{"compound": "amorphous SiCN:H dielectric whose H atomic fraction is 39% (represented by Si36N22C28H54)", "system": "reaction Si-H + HF → Si-F + H2 of one molecule with one Si-H bond, at one 1.5 Å bond picked for a low transition state, with the attacked Si bonded to 1 H, 2 N and 1 C, and the leaving H to 1 Si, in the product", "method": "r2SCAN+rVV10", "remark": "the glass is a bond-switching model", "Si(attacked)–F(molecule) distance [angstrom]": 1.63}
{"compound": "amorphous SiO2 network averaging 1/6 OH group per Si atom (model stoichiometry Si36O75H6)", "system": "reaction Si-OH + HF → Si-F + H2O of one molecule with one Si-OH bond, at one 1.61 Å bond picked as typical, with the attacked Si bonded to 4 O, and the leaving O to 1 H and 1 Si at an angle of 124° to the bond, in the product", "method": "r2SCAN+rVV10", "remark": "the glass is a bond-switching model", "Si(attacked)–F(molecule) distance [angstrom]": 1.58}